| Compound | Case | Method | Remark | Nonlocal vdW term of the adsorption energy [eV] | ΔZPE_ads [eV] | Largest harmonic wavenumber of the adsorbed species [cm^-1] |
|---|---|---|---|---|---|---|
| MoCl5 adsorbate on the (110) face of fluorinated rutile SnO2, 4.7 terminal F/nm² and 4.7 bridging F/nm² | undissociated, 0.78 molecules/nm² | r2SCAN+rVV10 | the gap nearly closes, so it's sensitive to the cell and method | -0.47 | 0.03 | 428 |